First-principles data

We ran HSE06 on r2SCAN geometries on an O atom (bonded to 1 In and 3 Zn; 3.76 Å from the defect) at interstitial H (charge -1; as a hydroxyl; nearest metals Ga at 2.4 Å, In at 2.5 Å, Zn at 2.6 Å, In at 2.6 Å and Ga at 3.5 Å) in melt-quenched amorphous InGaZnO4 (quench rate 3 K/ps) (remark: such values missed their lab check; a learned potential made the glass; metals trap two of the electrons, and in HSE06 such forms are almost never as stable as charge +1; includes a lasting rearrangement of the glass; the sign means little, as η is near 1) and found that its ¹⁷O QCC (C_Q) is 1.33 MHz.

When the reaction O-H* + Ru(EtCp)2 → O-Ru(EtCp)* + EtCpH (Ru(EtCp)2 = bis(ethylcyclopentadienyl)ruthenium) at a full inhibitor layer of CF3COOH (bound by CF3COOH + OH* → C2O2F3* + H2O; 3.4 per nm²) on amorphous SiO2 with 4.1 OH per nm² (1.45 nm² cell) is calculated with r2SCAN+rVV10 (remark: not checked against measurements; one patch of a glass that a learned potential made; the slab has a lower form), the ΔE, separated reactants → adsorbed products is 1.50 eV.